| compound | space group | functional | near-Fermi-level density of states (DOS, window half-width ≈ 0.4 eV) [states/eV per atom] |
|---|---|---|---|
| In3NAs2 | P3m1 | DFT (PBE) | 0.126 |